Within r2SCAN, the (110) Mn3Ni2 surface (P4/mmm, tetragonal) (7.8 Å thick layer) is found to have a work function of 4.4 eV.
A sheet of NbMo2SSe5 (Cm) (1 layer) was studied in rVV10, where its density of states within about 0.2 eV of the Fermi level equals 0.453 states/eV per atom.
Within EAM (force field), Ni5Co6 (C2/m, monoclinic) is found to have an elastic Debye temperature of 428.9 K.
Within r2SCAN, BaLu2NiO5 (Immm, orthorhombic) is found to have a largest spin moment on one atom of 1.642 μB.
the (100) YCuSb2 surface (P4/nmm, tetragonal) (6.4 Å thick layer) was studied in rev-vdW-DF2, where its work function equals 4.4 eV.
the (100) SrScP surface (P4/nmm, tetragonal) (16.6 Å thick layer) was studied in MS1, where its density of states within about 0.2 eV of the Fermi level equals 0.758 states/eV per atom.
Within MACE-MPA-0 (machine-learned potential), MgIrZn2 (I4/mmm, tetragonal) (remark: without LO-TO splitting) is found to have a top optical phonon of 266 cm-1.
A neutral gold-on-aluminum antisite in Pd4Au3Al (I4/mmm, tetragonal) (simulation box of 32 atoms) was studied in r2SCAN, where its mean outward shift of the defect site's first shell of neighbours equals 0.059 Å and its largest shift of a host atom equals 0.109 Å.
Yttrium substituting for calcium (14-fold site) in Ca4AuAg2In (R-3m, rhombohedral) (1 of 16 replaced) was studied in HSE03, where its density of states within about 0.4 eV of the Fermi level equals 0.500 states/eV per atom.
Within HISS, BaPdInSn2 (I4mm, tetragonal) is found to have a density of states within about 0.2 eV of the Fermi level of 0.306 states/eV per atom.
Ag substituting for Ni (site 1 of 4) in NbNi9Si2 (P4/mmm) (1 in 36) was studied in MS-B86bl, where its density of states within about 0.4 eV of the Fermi level equals 0.598 states/eV per atom.
ZrFe3Ge2 (P63/mmc, hexagonal) was studied in PBEsol, where its density of states within about 0.4 eV of the Fermi level equals 0.626 states/eV per atom, its spin polarisation near the Fermi level equals -7.33 % and its largest spin moment on one atom equals 2.580 μB.